Computed values

ordered AlP0.5As0.5 [F-43m] by SevenNet-l3i5 (machine-learned potential) => V/N 22.0 Å³ per atom
Cs2NaAlCl6 [Fm-3m], -3% biaxial strain in the (001) plane by GGA-PBEsol => V/N 25.5 Å³ per atom
NiRu [P4/mmm] by GGA-PBEsol => V/N 11.9 Å³ per atom
Hf2VC3 [C2/m] by r²SCAN => V/N 11.2 Å³ per atom